{"formula": "NiGe2Se4", "sg": "P2/m", "case": "gap: HSE06, wavelength: 1550, thickness: 500", "xc": "PBE with spin-orbit coupling, by independent particles and with the shift to HSE06's gap, at 1550 nm", "refractive index at 1550 nm, if that lies below the direct gap with spin-orbit coupling": 3.07, "birefringence at 1550 nm, if that lies below the direct gap with spin-orbit coupling": 0.372}
{"formula": "TlBi3O4I2", "sg": "Amm2", "case": "gap: HSE06, wavelength: 1550, thickness: 500", "xc": "PBE with spin-orbit coupling, by independent particles and with the shift to HSE06's gap, at 1550 nm", "refractive index at 1550 nm, if that lies below the direct gap with spin-orbit coupling": 2.70, "birefringence at 1550 nm, if that lies below the direct gap with spin-orbit coupling": 0.243}